DFT results

B4 N1 P2 Sb1 (space group P4̄m2)
functional: MS0
volume: 11.5 Å³ per atom

Eu₂FeH₆ (europium iron hydride) (space group Fm3̄m), +0.5% biaxial strain in the (001) plane
functional: N12
volume: 10.3 Å³ per atom

Al2 N1 P1 (space group R3m), at 10 GPa
functional: DFT (r2SCAN)
volume: 13.9 Å³ per atom

Ti₂W intermetallic (space group I4/mmm)
functional: vdW-DF2
volume: 17.4 Å³ per atom

MgZnO₂ (magnesium zinc oxide) (space group I4₁/amd), -0.75% biaxial strain in the (001) plane
functional: PET-MAD-S 1.6+D3(BJ) (machine-learned potential)
volume: 9.3 Å³ per atom

L21 TiCo₂Al
functional: SevenNet-l3i5 (machine-learned potential)
volume: 12.4 Å³ per atom

In5AlP6 (space group P3m1)
functional: hybrid DFT (HSE06)
volume: 24.8 Å³ per atom

As3 La4 Sb1 (space group Cmmm)
functional: DFT (r2SCAN)
volume: 31.1 Å³ per atom